crystal	space group	system	theory	principal ¹³C hyperfine value (smallest in size) [MHz]	principal ¹³C hyperfine value (middle in size) [MHz]	principal ¹³C hyperfine value (largest in size) [MHz]	core-polarization part of the isotropic ¹³C hyperfine coupling [MHz]
4H-SiC	P63mc	interstitial C, 4H polytype, charge -1, spin 1/2, about Cs symmetry, nucleus: C with 4 Si at 1.82 to 1.92 Å, 3.7 Å from the atom with the most spin, mean of 2 alike	hybrid DFT (HSE06)	8.37	8.44	14.4	-1.58
diamond (carbon)	-	substitutional Cu (Cu_C), charge -2, spin 1/2, about Cs symmetry, nucleus: C with 4 C at 1.53 to 1.55 Å, 3.96 Å from the atom with the most spin, mean of 2 alike	hybrid DFT (HSE06)	21.5	21.6	29.8	-2.47